Computed values

According to GGA-PBEsol, the step edge parallel to [-12-10] between (10-10) terraces of ruthenium (P63/mmc) (unreconstructed, terrace ending in a close pair of planes, one layer high, from the vicinal (30-31) surface with terraces 12.7 Å wide, second lowest-energy edge termination in PBEsol, whose least coordinated atom is Ru with 6 neighbours, for the Ru atom with 6 neighbours within 3.15 Å) has an outward relaxation perpendicular to the vicinal surface relative to the bulk-terminated position of -0.23 Å, a mean signed deviation of bond lengths from their bulk values of -4.0 % and an occupied d-band center relative to the Fermi level of -2.46 eV. According to HSE, interstitial C near the interface of SiO2 on the polar faces of 4H-SiC (2.4 Å into the 4H-SiC from interface 2, the C face, (000-1), of 4H-SiC against SiO2, bonded to 2 C at charge +2, bonded to 2 C + 2 Si at charge -2) (remark: one site in one model; this method missed its lab check) has an isotropic C-13 hyperfine coupling of the atom with the most spin at charge state -1 of 73.6 MHz.